Calculated properties

LAK on r²SCAN geometries predicts that an O atom (bonded to 2 In and 1 Zn; 3.43 Å from the defect) at an O vacancy holding one H (charge +1; as H on metal; the missing O was bonded to 3 In and 1 Ga; nearest metals Ga at 1.9 Å, In at 2.3 Å, In at 2.4 Å, In at 2.5 Å and In at 3.0 Å) in amorphous InGaZnO4 of low density (5.53 g/cm³) (remark: such values missed their lab check; a learned potential made the glass) has a ¹⁷O quadrupolar coupling constant C_Q of 4.10 MHz.